Task: estimate the harmonic transition-state theory on optB88-vdW//rev-vdW-DF2 result for the reaction Mo((CH3)3CN)2(CH3NCH2)(N(CH3)2)* → Mo((CH3)3CN)2(N(CH3)2)* + CH3NCH2* on Mo(111) (remark: the same calculation in rev-vdW-DF2 missed its lab check on barriers; the barrier may be too low, as DFT didn't follow the whole path).
Answer: log10 k$_{fwd}$ (s⁻¹) at 200 °C 10.7, log10 k$_{fwd}$ (s⁻¹) at 300 °C 11.0, log10 k$_{fwd}$ (s⁻¹) at 400 °C 11.2 and common logarithm of the rate constant of the back reaction in s⁻¹ per site, at 300 °C and unit coverages -1.8

Q: What does harmonic transition-state theory on RPBE//rev-vdW-DF2 give for CCHCHCCHC* dissociation into CCHCHC* and CHC* on N-precovered Rh(111) (4.0 N/nm²) (1.01 nm² cell) (remark: the layer rearranges into a higher form than its reference, and a lower one may exist)?
A: The log10 k$_{fwd}$ (s⁻¹) at 200 °C is -1.1, the log10 k$_{fwd}$ (s⁻¹) at 300 °C is 1.6 and the log10 k$_{fwd}$ (s⁻¹) at 400 °C is 3.4.

Task: estimate the harmonic transition-state theory on RPBE//rev-vdW-DF2 result for the formation of NH$_{2}$NH* and HCl* from N$_{2}$H$_{4}$* and Cl* on the (001) facet of β-Mo$_{2}$N terminated by both molybdenum and nitrogen (remark: a lower minimum lies just before the saddle; no saddle, and the path may rise further).
Answer: log₁₀(k$_{1}$/s⁻¹), forward step, per site with θ = 1 for each adsorbed reactant, T = 200 °C 0.7, log₁₀(k$_{1}$/s⁻¹), forward step, per site with θ = 1 for each adsorbed reactant, T = 300 °C 3.1 and log₁₀(k$_{1}$/s⁻¹), forward step, per site with θ = 1 for each adsorbed reactant, T = 400 °C 4.8

Task: estimate the harmonic transition-state theory on r²SCAN+rVV10//rev-vdW-DF2 result for the reaction Ru(Cp)* + H* → Ru* + CpH* on Ru(10-11) (remark: the same calculation in rev-vdW-DF2 missed its lab check on barriers; the path may rise further; only an estimate, as no saddle converged).
Answer: log₁₀(k$_{1}$/s⁻¹), forward step, per site with θ = 1 for each adsorbed reactant, T = 200 °C -13.8, log₁₀(k$_{1}$/s⁻¹), forward step, per site with θ = 1 for each adsorbed reactant, T = 300 °C -9.4, log₁₀(k$_{1}$/s⁻¹), forward step, per site with θ = 1 for each adsorbed reactant, T = 400 °C -6.3 and common logarithm of the rate constant of the back reaction in s⁻¹ per site, at 300 °C and unit coverages -3.9